## HfSi2Ta2Ti [Fmm2]
AM05 results
remark: doubtful: it includes the strain energy of another functional's geometry
energy of mixing from TiTaSi and HfTaSi in the I4/mmm structure: 11.03 meV/atom